Task: estimate the r2SCAN+SOC result for the point defect v_{V} (q = 0) in tetragonal NbVAl2 intermetallic (P4/mmm) (32-atom cell, from the pure elements).
Answer: defect formation energy 1.3 eV

Q: What does HSE06 hybrid DFT give for the point defect V_{Zr} (q = 0) (8-fold site) in hexagonal zirconium tin sulfide (Zr5Sn3S) (P63/mcm) (36-atom cell, from the pure elements) (remark: doubtful: it includes the strain energy of another functional's geometry)?
A: The defect formation energy is 3.0 eV.

Q: What does DFT (PBEsol) give for the point defect V_{H} (q = 0) (site 1 of 3) in monoclinic KH3O2 (P21/c) (24-atom cell, from the pure elements)?
A: The defect formation energy is 3.1 eV.

Task: estimate the HSE06 hybrid DFT result for the point defect Ag_{La} (q = 0) in tetragonal magnesium lanthanum silver silicide (MgLaAgSi2) (I-4m2) (25-atom cell, from the pure elements) (remark: doubtful: it includes the strain energy of another functional's geometry).
Answer: defect formation energy 3.7 eV

Q: What does TPSS give for the point defect Sr_{i} (q = 0) in rhombohedral barium strontium vanadium oxide (Ba2SrV2O8) (R-3m) (26-atom cell, from the pure elements) (remark: doubtful: it includes the strain energy of another functional's geometry)?
A: The defect formation energy is 5.0 eV.

Q: What does DFT (PBEsol) give for the point defect O_{i} (q = 0) in rhombohedral Hf3Pd4 intermetallic (R-3) (28-atom cell, Hf-rich)?
A: The defect formation energy is -3.2 eV.

Q: What does DFT (PBEsol) give for a neutral Pd-on-Zn antisite (14-fold site) in Pd4Zn2GaSn (P4/mmm) (32-atom cell, from the pure elements)?
A: The defect formation energy is -0.4 eV.

Task: estimate the DFT (PBEsol) result for a neutral Ga vacancy (4-fold site) in Ba3Ga5 (P63/mmc) (32-atom cell, Ga-rich).
Answer: defect formation energy 1.7 eV